Calculated properties

At the PBEsol level, a (11-20)-oriented film of LaRhGe (roughly 8 angstroms thick, using the ordered phase's crystallographic axes, outermost germanium atoms replaced by silicon) shows a density of states within about 0.2 eV of the Fermi level of 0.649 states/eV per atom. According to r2SCAN, PdAu2In (100) in I-4m2 (t_film = 8.2 Å) has a density of states within about 0.2 eV of the Fermi level of 0.379 states/eV per atom. According to r2SCAN+SOC, YZrZn2 (110) in P4/mmm (t_film = 4.8 Å) has a surface energy of 1.46 J/m2. At the HSE06 level, Ba2Mg6In (100) in C2/m (t_film = 10.6 Å) shows a calculated band gap of 0.00 eV. According to r2SCAN, a neutral Pd monovacancy (site 3 of 5) in ScVPd14 in P4/mmm (32-atom supercell) has a density of states within about 0.4 eV of the Fermi level of 1.100 states/eV per atom, a spin polarisation near the Fermi level of 18.82 % and a largest spin moment on one atom of 1.791 μB. According to HSEsol, Ti4CoZn3 (110) in P4/mmm (t_film = 4.3 Å) (remark: doubtful) has a work function of 4.23 eV. According to r2SCAN, Mo replacing Hf in Hf2Zr3CrN6 in P-3m1 (1 out of 6) (remark: doubtful: two programs disagree under PBEsol) has a substitution energy of 2.87 eV. At the r2SCAN level, In4Al2N5P in P3m1 shows a calculated gap between filled and empty levels of 0.000 eV.